| crystal | space group | system | theory | remark | ν at 50% cumulative κ<sub>L</sub> [THz] | MFP below which phonons contribute 50% of the lattice thermal conductivity [nm] |
|---|---|---|---|---|---|---|
| 3C-SiC | F-43m | Be on Si's site, charge -1, 1 unpaired electron, no free-carrier scattering, 1e20 defects/cm³, 300 K, relaxation-time approximation | PBEsol (partly with r2SCAN force constants) + T-matrix and Boltzmann transport | the same calculation in r2SCAN missed its lab check on dopants that give free carriers; the defect's scattering is probably a little low; leaves out scattering by the defect's spin or reorientation; may not be converged in the phonon mesh; from a small supercell, whose images affect the defect strongly; sensitive to a small gap between the defect's levels | 3.9 | 700 |
| cubic BAs | F-43m | Mg on B's site, charge -1, no free-carrier scattering, 1e20 defects/cm³, 300 K, relaxation-time approximation | PBEsol (partly with r2SCAN force constants) + T-matrix and Boltzmann transport | the same calculation in r2SCAN missed its lab check on dopants that give free carriers | 2.3 | 270 |
| aluminum nitride | - | Co replacing Al, charge state -1, 3 unpaired electrons, free-carrier scattering neglected, defect concentration 1 × 10²⁰ cm⁻³, T = 300 K, RTA | PBEsol (partly with r2SCAN force constants) + T-matrix and Boltzmann transport | the same calculation in r2SCAN missed its lab check on dopants that give free carriers; the defect's scattering is probably a little low; leaves out scattering by the defect's spin or reorientation | 3.2 | 380 |
| boron nitride | F-43m | As replacing B, neutral defects, 1 × 10²⁰ cm⁻³, 300 K, RTA | PBEsol (partly with r2SCAN force constants) + T-matrix and Boltzmann transport | the same calculation in r2SCAN missed its lab check; from a small supercell, whose images affect the defect strongly | 7.0 | 88 |